Compound & Space group & System & Method & Remark & Result \\
\hline
hexagonal Hf$_2$S & P6$_3$/mmc, #194 & neutral carbon interstitial, supercell of 24 atoms & DFT (PBE) & - & N(E) within ~0.4 eV of E$_F$ 0.389 states/eV per atom \\
TaNbC2 & P-6m2 & Ru substituting for Ta (site 1 of 2), 1 in 9 & DFT (r2SCAN) & - & N(E) within ~0.4 eV of E$_F$ 0.395 states/eV per atom \\
trigonal Ru$_2$PtAg & P3m1, #156 & gold substituting for ruthenium (site 5 of 6), 16.7% Au doping & DFT (PBEsol) & - & N(E) within ~0.4 eV of E$_F$ 0.699 states/eV per atom \\
BaSr4 & R-3m & neutral Sr interstitial, 35-atom cell & DFT (PBEsol) & - & N(E) within ~0.4 eV of E$_F$ 1.359 states/eV per atom \\
TaTi$_2$Se$_6$ & - & atomically thin sheet & DFT-LDA & - & N(E) within ~0.4 eV of E$_F$ 0.489 states/eV per atom \\
hcp Ni & P63/mmc & Pt substituting for Ni, 6.25% Pt & DFT (PBEsol) & - & N(E) within ~0.4 eV of E$_F$ 1.650 states/eV per atom; spin polarisation of the electronic states near the Fermi level -66.16 %; total spin magnetic moment of the cell 9.709 μ_B; largest atomic spin magnetic moment 0.662 μ_B \\
NiZnAl4 & I422 & Mn substituting for Ni, 1 in 4 & DFT (PBEsol) & - & N(E) within ~0.4 eV of E$_F$ 0.433 states/eV per atom; spin polarisation of the electronic states near the Fermi level -5.89 %; total spin magnetic moment of the cell 0.751 μ_B; largest atomic spin magnetic moment 0.736 μ_B \\
Zr3MoN4 & P-6m2 & Hf substituting for Zr (site 2 of 2), 1 in 12 & DFT (PBE) & - & N(E) within ~0.4 eV of E$_F$ 0.529 states/eV per atom \\
PtTe & R-3m & neutral Te interstitial, 28-atom cell & DFT (PBEsol) & - & N(E) within ~0.4 eV of E$_F$ 0.449 states/eV per atom \\
tetragonal VFeN$_2$ & P$\bar{4}$m2, #115 & - & DFT (PBEsol) & - & N(E) within ~0.4 eV of E$_F$ 0.820 states/eV per atom; spin polarisation of the electronic states near the Fermi level -1.75 %; largest atomic spin magnetic moment 0.285 μ_B \\
cubic Si$_4$Ge$_3$C & P$\bar{4}$3m, #215 & neutral silicon antisite on the germanium site, supercell of 32 atoms & RPBE & - & N(E) within ~0.4 eV of E$_F$ 0.077 states/eV per atom \\
Mo3CrN4 & P-6m2 & - & DFT (PBE) & doubtful & N(E) within ~0.4 eV of E$_F$ 0.551 states/eV per atom \\
trigonal ordered W$_{0.5}$Mo$_{0.5}$Al$_5$ & P312, #149 & neutral tungsten antisite on the aluminum site (site 3 of 5), supercell of 36 atoms & DFT (PBE) & - & N(E) within ~0.4 eV of E$_F$ 0.261 states/eV per atom \\
trigonal Si$_3$GeSn$_2$ & P3m1, #156 & - & revTPSS & - & N(E) within ~0.4 eV of E$_F$ 0.096 states/eV per atom \\
Zr2Co6Cu6P7 & Pm & C substituting for P (site 6 of 7), 14.3% C & DFT (PBE) & - & N(E) within ~0.4 eV of E$_F$ 0.530 states/eV per atom; spin polarisation of the electronic states near the Fermi level -2.40 %; total spin magnetic moment of the cell 0.830 μ_B; largest atomic spin magnetic moment 0.295 μ_B \\
monoclinic ordered W$_{0.5}$Mo$_{0.5}$Si$_2$ & C2/m, #12 & - & rSCAN & - & N(E) within ~0.4 eV of E$_F$ 0.096 states/eV per atom \\